Simulation summary

orthorhombic IrRh2In3(010) surface (Cmmm, no. 65), d_slab = 13.1 Å by r2SCAN+SOC (remark: doubtful: it includes the strain energy of another functional's geometry) => specific surface energy 1.3 J/m^2
Ga7P2As2Sb3 (Cm) by r²SCAN => a 7.117 Å, b-axis length 4.109 Å, length of lattice vector c 23.64 Å
orthorhombic Nb3N(100) surface (Pnma, no. 62), d_slab = 8.2 Å by HSE (remark: doubtful: it includes the strain energy of another functional's geometry) => specific surface energy 2.5 J/m^2
ScAl4N5 (Cm), O substituting for N (site 4 of 5), 1 in 15 by HSE (remark: doubtful) => total spin moment m_s of the cell 0.250 μB, largest atomic spin magnetic moment 0.039 μB